{"compound": "hydroxylated anatase TiO2(001), with 4.7 terminal OH per nm²", "system": "I atom (bonded to Hf) of intact adsorbed HfI4, coverage 0.78 per nm²", "method": "PBEsol ΔSCF on r2SCAN+rVV10 geometries", "remark": "its lab check passed, but had no case like this; the real surface's full reconstruction is left out", "I 3d5/2 binding energy (referenced to the vacuum level of the adsorbate-free surface, calibrated to one measured line) [eV]": 624.52}
{"compound": "amorphous In-Ga-Zn-O (In:Ga:Zn = 5:1:3)", "system": "In atom (bonded to 6 O; 3.57 Å from the defect) at interstitial H (charge -1; as H on metal; nearest metals In at 2.0 Å, In at 2.0 Å, Zn at 2.6 Å, Zn at 3.0 Å and Ga at 3.2 Å)", "method": "DFT (r2SCAN)", "remark": "such values missed their lab check, which had only other elements; a learned potential made the glass; usually not the lowest form at this charge; the sign means little, as η is near 1", "¹¹⁵In C_Q [MHz]": 139, "quadrupole asymmetry parameter η": 0.92}
{"compound": "adsorbate-free monoclinic HfO2(-111)", "system": "one impact of a neutral 50 eV Kr atom, incident at 90° to the surface plane, undeflected path 0.80 Å from O and 1.59 Å from Hf, respectively 1.2 and 1.2 Å beneath the highest host atom, depth positive below that atom, target temperature 0 K", "method": "r2SCAN molecular dynamics", "remark": "one trajectory, not a mean", "nearest-neighbor distance of the projectile at t = 35.7 fs [Å]": 1.82, "nearest-neighbor distance of the projectile at t = 42.8 fs [Å]": 1.97, "nearest-neighbor distance of the projectile at t = 141.3 fs [Å]": 2.32, "nearest-neighbor distance of the projectile at t = 263.6 fs [Å]": 2.56, "nearest-neighbor distance of the projectile at t = 372.1 fs [Å]": 3.09, "nearest-neighbor distance of the projectile at t = 492.1 fs [Å]": 4.12}
{"compound": "ZrN", "space_group": "Fm-3m", "system": "constant hydrostatic P = 8 GPa, tension ∥ [111], other σij relaxed, σ and ε referenced to the state under P alone", "method": "DFT (r2SCAN)", "remark": "past the first instability in r2SCAN", "minimum phonon frequency over q-points commensurate with a small supercell at a tensile strain of 22.5% (excluding acoustic modes at Γ, imaginary given as negative) [THz]": -2.78, "minimum phonon frequency over q-points commensurate with a small supercell at a tensile strain of 25% (excluding acoustic modes at Γ, imaginary given as negative) [THz]": -5.01, "minimum phonon frequency over q-points commensurate with a small supercell at a tensile strain of 37.5% (excluding acoustic modes at Γ, imaginary given as negative) [THz]": -11.13}
{"compound": "HfN", "space_group": "Fm-3m", "system": "randomly distributed Mo_Hf substitutional defects, 12.0 defects per 100 lattice sites, i.e. 24% of the Hf sublattice", "method": "DFT-PBEsol", "ρ [g/cc]": 13.0, "ΔV/V0 vs. the defect-free crystal with equal site count (uncertainty ≥ 0.5 percentage points) [%]": -2.6}
{"compound": "(101) surface of α-cristobalite SiO2 with 4.9 Q³ silanols per nm²", "system": "reaction O-AlMe2* + H2O2 → O-AlMe(OOH)* + CH4 (co-reactant's ligand exchange; following O-H* + AlMe3 → O-AlMe2* + CH4; the grafted Al is bonded to one O and one OH of the surface), simulation cell of area 1.63 nm²", "method": "r2SCAN+rVV10", "remark": "this method missed its lab check on barriers", "E_act (adsorbed reactants → TS) [eV]": 0.76, "transition state energy ETS referenced to the non-interacting reactants [eV]": -0.14, "reverse activation energy relative to the adsorbed products [eV]": 1.02}
{"compound": "amorphous In-Ga-Zn oxide (In:Ga:Zn = 2:1:2)", "system": "Ga atom (bonded to 5 O at 1.85 to 2.17 Å), defect-free, quenched sample 5", "method": "LAK on r2SCAN geometries", "remark": "such values missed their lab check; a learned potential made the glass", "⁷¹Ga C_Q [MHz]": -17.8}
{"compound": "a-SiOₓ (x = 1.75, Si40O70 model)", "system": "reaction Si-O + H2 → Si-H + H-O of one molecule with one Si-O bond, for one representative 1.62 Å Si–O bond, attacked Si coordinated by 4 O, leaving O by 2 Si, Si–O–Si angle 125°", "method": "r2SCAN+rVV10", "remark": "not checked against measurements; the glass is a bond-switching model", "reactant complex energy with respect to the isolated molecule and the empty glass [eV]": 0.41}
{"compound": "bare wurtzite ZnO(10-10)", "system": "ligand transfer O* + GeF4 → O-GeF3* + F*, which hands F to a top Zn atom (originally bonded to 3 O), 1.34 nm² cell", "method": "r2SCAN+rVV10", "ZPE correction to the adsorption energy before reaction [eV]": 0.03, "ZPE correction to the reaction energy (separated reactants → product) [eV]": 0.01}
{"compound": "transition state for the gas-phase protolysis reaction W(NH2)2F4 + NH3 → W(NH2)3F3 + HF", "system": "singlet-state reaction", "method": "ωB97X-D3(BJ)", "W-F distance (breaking bond) [Å]": 2.58, "W-F Mayer bond order (breaking bond)": 0.22, "H-N distance (breaking bond) [Å]": 1.51, "H-N Mayer bond order (breaking bond)": 0.22, "r(W–N) for the bond being formed [Å]": 2.09, "Mayer bond order (MBO) of the W–N bond being formed": 0.86}
{"compound": "clean Pt(111) single-crystal surface", "system": "ordered monolayer of the alkyne C20H38 (R-C≡CH → RCC* + ½ H2, R = octadecyl)", "method": "rev-vdW-DF2", "remark": "this kind of calculation missed its lab check; at one density or more, includes a rearrangement of the surface", "optimal packing density among 3.75, 4.28 and 5 (lowest energy per molecule) [molecules/nm²]": 3.75}
{"compound": "bare a-InGaZnO4", "system": "band of the antisymmetric C-H stretch of CH3 bonded to Ga (2 modes per cell) at the reacting site before the step AlMe2* → AlMe* + Me* (earlier: AlMe3 monomer dissociates at its bond to Me), simulation cell of 1.2 nm²", "method": "DFT-PBEsol", "remark": "not checked against measurements; one small patch, and a learned potential made the glass", "IR intensity per cell from the dynamic dipole normal to the surface [km/mol]": 0.1}
{"compound": "IrSi", "space_group": "Pnma", "system": "free-standing 1.88 nm thick (001) film, 24 atomic layers, both faces Si-terminated and cut 0.89 Å above the next Ir layer", "method": "RPBE on rescaled r2SCAN geometries", "remark": "this method missed its lab check on elements' work functions", "work function [eV]": 4.71}
{"compound": "the aqueous cleavage of the Y-O bond of YF2(H2O)-OY(OH)2(H2O) (a cluster model of Y2O3) by H3PO4", "system": "3 further explicit waters, etchant at 1 mol/L, an alternative to the lowest path found, a path on which the metal first binds the new group", "method": "PBE0-D3(BJ)/SMD//B3LYP-D4", "remark": "this method missed its lab check; the metal has fewer neighbors than in many solids, so may react far more easily than its film; the metal may hold too few waters; ωB97M-V's barriers on metals are below measured ones; forms with a further bridge, which can be much lower, were left out", "Gibbs free energy of activation ΔG‡ at 25 °C for the greatest climb from the reactants or any previously reached minimum [kJ/mol]": 32.4}
{"compound": "aqueous conversion of [Ta(C5H9NO2)(OH)5] (octahedral, singlet, ligand bound by 1 carboxyl O, protonated at amine N) to [Ta(C5H8NO2)(OH)4] (octahedral, singlet, ligand bound by 1 amine N and 1 carboxyl O)", "system": "balanced by liquid water; ligand, in any protonation state: L-prolinate", "method": "ωB97M-V/SMD//B3LYP-D4 with no outer waters", "remark": "not checked against measurements", "standard Gibbs energy change at 25 °C [kJ/mol]": -18.1}
{"compound": "amorphous In-Ga-Zn-O (In:Ga:Zn = 1:3:2)", "system": "O atom (neighbours Ga at 1.88 Å (which has 5 O), Ga at 1.92 Å (5 O), Ga at 1.93 Å (5 O), In at 2.39 Å (6 O)), non-defective cell, melt-quench realization 8, spectrum broadened by 1 eV, photon energies calibrated using the experimental ZnO peak", "method": "r2SCAN with a full core hole", "remark": "such values missed their lab check; a learned potential made the glass", "O K-edge absorption threshold (taken at a cross-section of 0.25 Mb) [eV]": 532.75, "O K-edge XAS intensity-weighted average energy (IWAE, 528–548 eV) [eV]": 539.52, "O K-edge NEXAFS peak position (1st of 3) [eV]": 534.5, "photon energy of O K-edge absorption peak 2 of 3 [eV]": 538.2, "photon energy at the 3rd of 3 O K-edge absorption maxima [eV]": 543.3}
{"compound": "gaseous RhO2", "system": "name: rhodium dioxide", "method": "CCSD(T)//ωB97X-D3(BJ)", "EA_adiab [eV]": 2.70}
{"compound": "diamond (C)", "system": "As–H complex (As_C–H_i), M_tot = 0 μ_B at q = +2, M_tot = 1 μ_B at q = +1", "method": "hybrid DFT (HSE06)", "remark": "the pair isn't bound at some charges; such energies were too low in their lab check", "vertical luminescence energy for conduction-band electron capture, initial defect charge +2 [eV]": 2.25, "vertical absorption energy for exciting an electron from the defect at charge +1 to the conduction band [eV]": 5.09, "vertical transition energy for radiative hole capture, initial charge state +1 [eV]": 0.20, "vertical hole photoionization energy of the defect in charge state +2 [eV]": 3.05}
{"compound": "the fourth intermediate in the aqueous cleavage of the Si-O bond of SiF3-OGa(OH)2(H2O) (a cluster model of a silicate of Ga) by HF", "system": "3 further explicit waters, etchant at 1 mol/L, associative path; at this point: adduct", "method": "B3LYP-D4/C-PCM", "interatomic distance r(Si-O) for the bond to the departing group [Å]": 1.863}
{"compound": "reaction Ru(cymene)(tmm)* → Ru(CH2C(CH)CH2)(cymene)* + H* on Ru(0001) precovered with 7.5 O per nm²", "system": "1.59 nm² cell, cymene: p-cymene, tmm: trimethylenemethane", "method": "r2SCAN+rVV10//rev-vdW-DF2", "remark": "the same calculation in rev-vdW-DF2 missed its lab check on clean surfaces' barriers; the clean surface's value is doubtful", "ΔEa,app (covered − clean), with gas-phase reference states [eV]": 0.21}
{"compound": "gaseous Ge(hmds)2", "system": "name: bis(bis(trimethylsilyl)amido)germanium", "method": "G0W0@ωB97X-D3(BJ)//ωB97X-D3(BJ)", "binding energy of the occupied level numbered 7 from the HOMO, degenerate sets counted once [eV]": 11.4, "binding energy of the occupied level numbered 8 from the HOMO, degenerate sets counted once [eV]": 11.8, "binding energy of the occupied level numbered 9 from the HOMO, degenerate sets counted once [eV]": 12.2, "binding energy of the occupied level numbered 10 from the HOMO, degenerate sets counted once [eV]": 13.3, "binding energy of the occupied level numbered 11 from the HOMO, degenerate sets counted once [eV]": 13.6, "binding energy of the occupied level numbered 12 from the HOMO, degenerate sets counted once [eV]": 14.0}
{"compound": "the gas-phase abstraction Rh(Me-amd)(CO)2 + CH3 → Rh(CH3NC(CH3)NCH2)(CO)2 + CH4", "system": "Me-amd: N,N'-dimethylacetamidinate", "method": "transition-state theory with Eckart tunneling on r2SCAN-D4//ωB97X-D3(BJ)", "remark": "not checked against measurements", "log10 of the high-pressure-limit rate constant (cm³ molecule⁻¹ s⁻¹) at 100 °C": -14.8, "log10 of the high-pressure-limit rate constant (cm³ molecule⁻¹ s⁻¹) at 200 °C": -14.5, "log10 of the high-pressure-limit rate constant (cm³ molecule⁻¹ s⁻¹) at 300 °C": -14.3, "log10 of the high-pressure-limit rate constant (cm³ molecule⁻¹ s⁻¹) at 400 °C": -14.1}
{"compound": "(10-10) face of GaN with all outermost Ga singly NH2-terminated and all outermost N singly H-terminated", "system": "reaction N-GaMe2* + N → N-GaMe(CH2)* + NH (hydrogen abstraction by a radical; following N-H* + GaMe3 → N-GaMe2* + CH4; the grafted Ga is bonded to one N and one NH2 of the surface), simulation cell of area 0.99 nm²", "method": "HSE06-D3(BJ)//r2SCAN+rVV10", "remark": "not checked against measurements", "energy of the separated products relative to the separated reactants [eV]": 0.76, "ΔE (separated reactants → adsorbed products, before desorption) [eV]": 0.58, "desorption energy of the gaseous byproduct [eV]": 0.19}
{"compound": "Pca21-phase HfO2 with lanthanum on 6.25% of its cation sites, 1.56% of its O sites vacant to compensate and a further 3.12% vacant without compensation", "system": "no applied stress, one quasirandom Hf30La2O61 supercell, single-domain homogeneous reversal, Pbcm-mediated, O crossing from one side of the cation planes to the other", "method": "r2SCAN+rVV10", "remark": "not checked against measurements; an electronic state is unsure", "energy of the polarization-reversed state with respect to the starting state, for a fixed dopant arrangement [meV per formula unit]": 8.0, "spontaneous polarization Ps (half the switched charge along c) [μC/cm2]": 70.4}
{"compound": "2×1 Si(001) surface (clean except at the reaction site)", "system": "band of the C-H stretch of CH bonded to three Si (one mode per cell) at the reacting site before the step Cl* + H* → HCl(g) (at the two atoms of one dimer (Si-Cl and C-H)), simulation cell of 2.4 nm²", "method": "DFT-PBEsol", "avg. bond length (stretching bonds) [Å]": 1.111}
{"compound": "reaction Ru(Me-amd)2(CO)2* → Ru(CH3NC(CH3)NCH2)(Me-amd)(CO)2* + H* on Al/Ru-terminated RuAl(110)", "system": "Me-amd: N,N'-dimethylacetamidinate", "method": "r2SCAN+rVV10//rev-vdW-DF2", "remark": "this method puts whole depositions too far uphill; the slab's lower magnetic state isn't used", "reaction energy E_rxn, non-interacting separate adsorbates [eV]": -0.97}
{"compound": "substitutional Ti on the Al sublattice at the Al3Sc(111)/N-terminated wurtzite AlN(000-1) coincidence interface", "system": "one solute atom per 1.16 nm², with AlN strained 3.2% and 3.2% to fit a 4:13 surface-cell match at 13.9° rotation", "method": "RPBE", "remark": "not checked against measurements; an idealized interface, with no sites tried inside the AlN", "minimum segregation energy over all sites, relative to a substitutional site in bulk Al3Sc (negative if bound) [eV]": -1.02}
{"compound": "the aqueous cleavage of the Si-O bond of Si(OSiH3)2(O⁻)-OSiH3 (a cluster model of SiO2 in an alkali) by HF", "system": "3 further explicit waters, etchant at 1 mol/L, associative path", "method": "LC-ωPBE-D3(BJ)/SMD//B3LYP-D4", "remark": "this method missed its lab check", "Gibbs free energy of association of the separated reactants into the reactant complex at 25 °C [kJ/mol]": -34.8, "G(TS1) − G(separated reactants) for Si–F formation at 25 °C [kJ/mol]": -8.3, "Gibbs energy of the addition intermediate at 25 °C measured from the isolated reactants [kJ/mol]": -26.9, "ΔG_TS2 relative to the free reactants (Si-O breaking, T = 25 °C) [kJ/mol]": 22.3, "Gibbs free energy change from the separated reactants to the product complex at 25 °C [kJ/mol]": -23.2}
{"compound": "first-order saddle point on the gas-phase ligand-exchange pathway from WO(CH3)3F + Al(CH3)3 to WO(CH3)4 + Al(CH3)2F", "system": "singlet pathway, elementary step 2 of 2", "method": "ωB97X-D3(BJ)", "distance between the W and F atoms whose bond is broken in the reaction [Å]": 3.40, "W–F Mayer BO (bond cleaved in the reaction)": 0.04, "distance between the Al and C atoms whose bond is broken in the reaction [Å]": 2.77, "Al–C Mayer BO (bond cleaved in the reaction)": 0.15, "W–C separation for the bond created by the reaction [Å]": 2.17, "Mayer bond order of the new W–C bond made by the reaction": 0.95}
{"compound": "Ru/o-ZrO2/Ru stack in short circuit ((111)-oriented Pca2_1 film, (0001)-oriented metal)", "system": "6 cation planes thick, hcp Ru strained to fit the film, abrupt single-domain model, polarization counted from cubic fluorite, with 1/2 N added for each outermost cation at its top interface, at the top electrode", "method": "TASK on r2SCAN+rVV10 geometries", "remark": "the same calculation in r2SCAN+rVV10 missed its lab check; includes any change in the interface's bonding", "switching-induced shift of the electron injection barrier (P away from minus toward the electrode) [eV]": -0.12}
{"compound": "Cu(P(CH3)3)(acac) adsorbed on Al-terminated θ-CuAl2(001) precovered with 15.9 Al per nm²", "system": "1.83 nm² cell, acac: acetylacetonate", "method": "rev-vdW-DF2", "remark": "an adsorbed state may be short-lived", "ΔWF on adsorption [eV]": -0.78, "wavenumber of the stiffest harmonic adsorbate mode [1/cm]": 3048}
{"compound": "fully strained Al0.25Ga0.75N epilayer on GaN(0001)", "system": "N atom (bonded to 1 H at 1.01 Å and 3 Ga at 1.95 Å; bonded to the added H; 6.3 Å into the Al0.25Ga0.75N from the interface at the Ga face (0001) of GaN) at interstitial H (charge +1; 5.3 Å into the Al0.25Ga0.75N from the interface at the Ga face (0001) of GaN) in a stack", "method": "PBEsol ΔSCF on HSE06 geometries", "remark": "atoms' shifts narrowly missed their lab check; one small model of the interface; the alloy is an ordered stand-in; includes this model's interface dipole", "N 1s binding energy minus its average over interior sites of the GaN without the defect [eV]": 1.02, "initial-state contribution to the N 1s core-level shift relative to the mean line position inside defect-free GaN [eV]": 0.61, "contribution of final-state effects to the nitrogen 1s XPS peak shift from the mean position inside the GaN without the defect [eV]": 0.41}